{"compound": "Al(C2H5)F2(ads) on RuAl(100) with Al termination", "method": "rev-vdW-DF2", "shortest adsorbate-to-substrate Al–Ru bond distance [angstrom]": 2.59, "nearest-neighbor distance from adsorbate Al to surface Al [angstrom]": 2.69, "shortest adsorbate-to-substrate F–Al bond distance [angstrom]": 1.88, "internal Al-C bond length of the adsorbate [angstrom]": 1.97, "intra-adsorbate C–C bond length [angstrom]": 1.54, "internal Al-F bond length of the adsorbate [angstrom]": 1.84}
{"compound": "Al(CH3)F on Ru(0001)", "method": "rev-vdW-DF2", "remark": "some starts fell apart, so it may be short-lived", "shortest adsorbate-to-substrate Al–Ru bond distance [angstrom]": 2.54, "shortest adsorbate-to-substrate C–Ru bond distance [angstrom]": 2.28, "internal Al-C bond length of the adsorbate [angstrom]": 2.23, "longest carbon-hydrogen bond length in the adsorbate [angstrom]": 1.11, "internal Al-F bond length of the adsorbate [angstrom]": 1.66}